First-principles data

compound, symmetry, theory, result
Ba3Cu2Fe2O5Se2, I4/mmm, r2SCAN shifted to the HSE06 gap, computed offset of the absorption onset above the band gap 0.20 eV; photon energy at which the direct absorption coefficient reaches 10 μm⁻¹ 3.28 eV; direct contribution to the absorption coefficient at 589 nm 1.4 per μm; η_max of an ideal 0.5 μm thick solar cell (direct transitions only) 23.7 %
Rh5VTi2, Pbam, r²SCAN, interband ε_2 at 3 eV 32; interband ε_2 at 5 eV 9.8
Al8ScLa3, R3m, r²SCAN, R at λ = 450 nm 60 %; R at λ = 550 nm 62 %; R at λ = 633 nm 60 %; R at λ = 650 nm 60 %
SrDy2CuO5, Pnma, r2SCAN shifted to the HSE06 gap, refractive index at 589 nm for light polarized along a 2.06; index of refraction for b-polarized light (589 nm) 2.04; c-axis refractive index at 589 nm 1.95